Calculated properties

[r²SCAN] MgZrO3 (R3c): temperature derivative of the energy gap near 300 K at constant lattice parameters, from r2SCAN lattice dynamics = -0.802 meV/K